Simulation summary

With HSE06 on r2SCAN geometries, we obtain for an H atom (neighbours Ga at 1.53 Å (which has 3 O); nearest O at 2.65 and 2.73 Å) at an O vacancy holding one H (charge -1; as H on metal; the missing O was bonded to 3 Ga; nearest metals Ga at 1.9 Å, Ga at 1.9 Å, Ga at 2.0 Å, Ga at 2.6 Å and Ga at 3.2 Å) in a-Ga₂O₃ (remark: such values missed their lab check, which had only other elements; a learned potential made the glass; metals trap two of the electrons) a ²H quadrupole coupling C_Q (eQV_zz/h) of 0.091 MHz and a quadrupolar asymmetry of 0.05.
Calculations on Cu1 Zn1 (Pm3̄m, #221) (in shear on (110) along [1-11], other stresses relaxed) with r2SCAN meta-GGA yield a normal strain εn across the shear plane at γ = 7% of 0.8 %.
Calculations on the Co impurity on the (0001) surface of Ru (ruthenium) (P6₃/mmc, #194) (unreconstructed, with the A step (close-packed, with a square microfacet), on the vicinal (01-19) surface with terraces 10.5 Å wide on average, between A and B steps in turn, one Co per 8.1 Å of step, with Co in place of a step-edge Ru atom) with DFT (PBEsol) (remark: converged only to about 0.04 eV) yield a work function change relative to the clean surface of 0.01 eV.
With harmonic transition-state theory on RPBE//rev-vdW-DF2, we obtain for the reaction NbBr5* → NbBr4* + Br* on Si-terminated NbSi2(10-12) precovered with 9.8 H per nm² (1.53 nm² cell) (remark: the surface itself rearranges; the layer rearranges into a higher form than its reference, and a lower one may exist; may be too fast, as any rise to the separated fragments isn't counted) a log10(sr) at 300 °C, with sr the reactive sticking coefficient without blocking by the layer of -10.8.